DFT results

[r2SCAN+rVV10] bare Ru(10-10) following fluorine adsorption, 13.1 × 10¹⁴ cm⁻² F added, removal of one surface atom as RuF4(g), 0.92 nm^2 surface supercell (remark: not checked against measurements; an upper bound; r2SCAN+rVV10's magnetism here may be an artefact): removal energy at the easiest site found, with any ligands taken from the surface = 5.21 eV
[r2SCAN+rVV10] β-Si3N4(0001) terminated with 6.0 NH2 and 6.0 NH per nm², at an adsorbed HF coverage of 5.3 per nm², removal of one surface atom as NH3(g), 1.50 nm^2 surface supercell (remark: not checked against measurements; an upper bound): removal energy at the easiest site found, with any ligands taken from the surface = 0.46 eV
[RPBE//r2SCAN+rVV10] AlN(10-10), with one F on each top Al and one H on each top N, after adsorbing 8.6 HF per nm², removal of one surface atom as AlF3(g), 0.93 nm² cell (remark: not checked against measurements; a rebuilt layer, which a real surface needn't reach; an upper bound): removal energy at the easiest site found, with any ligands taken from the surface = 2.12 eV
[RPBE//r2SCAN+rVV10] initially clean amorphous HfO2 after adsorption of 15.1 HCl/nm², removal of one surface atom as H2O(g), 1.20 nm^2 surface supercell (remark: not checked against measurements; a rebuilt layer, which a real surface needn't reach; an upper bound; one patch of a glass that a learned potential made): removal energy at the easiest site found, with any ligands taken from the surface = 0.82 eV
[RPBE//r2SCAN+rVV10] bare W(110) following nitrogen adsorption, 14.2 × 10¹⁴ cm⁻² N added, removal of one surface atom as W(g), 0.85 nm^2 surface supercell (remark: not checked against measurements; a rebuilt layer, which a real surface needn't reach; an upper bound): removal energy at the easiest site found, with any ligands taken from the surface = 8.16 eV
[rev-vdW-DF2//r2SCAN+rVV10] initially bare GaAs(110), after adsorbing 5.9 Br per nm², removal of one surface atom as GaBr3(g), 1.35 nm² cell (remark: not checked against measurements; a rebuilt layer, which a real surface needn't reach; an upper bound): removal energy at the easiest site found, with any ligands taken from the surface = 3.44 eV